Simulation summary

Within DFT-LDA, a $\mathrm{N_{O}}$ center (site 2 of 2) in Cs$_4$O$_5$At (I4, #79) (1/15 substitution) (remark: doubtful: it includes the strain energy of another functional's geometry) is found to have a ΔE$_{sub}$ of 4.50 eV.
The (010) surface of CaCuBi (Pnma) (9.2 Å film) was studied in DFT (PBEsol), where its computed electronic band gap equals 0.00 eV.
A $\mathrm{Cl_{S}}$ center in Ag$_3$GeS$_4$ (I$\bar{4}$2m, #121) (1/16 substitution) was studied in DFT (PBEsol), where its DOS within ~0.4 eV of E$_F$ equals 0.463 states/eV per atom.
Within DFT (r2SCAN), a boron-on-nitrogen substitution (site 2 of 2) in AuN₃Ti₄ (P6₃/mmc) (16.7% B doping) is found to have a lattice constant a of 3.027 Å, a lattice parameter c of 23.48 Å, a ⟨d$_{NN}$⟩ (dopant site, 6-fold coordination) of 2.182 Å and a change in average atomic volume of 2.284 %.